Calculated properties

[HSE06//r²SCAN+rVV10] Si(111)-(2×2) with adatoms and rest atoms and 3.9 HCl nm⁻² adsorbed on the initially clean surface, removal of one surface atom as SiCl(g), simulation cell with a 1.53 nm² cross-section parallel to the surface (remark: not checked against measurements; a rebuilt layer, which a real surface needn't reach; an upper bound): E_removal (easiest site found, any ligands from the surface) = 6.07 eV
[r²SCAN+rVV10] rearranged form of bare monoclinic ZrO2(001), after adsorbing 16.8 HF per nm², removal of one surface atom as ZrF4(g), 1.07 nm² cell (remark: not checked against measurements; a rebuilt layer, which a real surface needn't reach; an upper bound): E_removal (easiest site found, any ligands from the surface) = 3.25 eV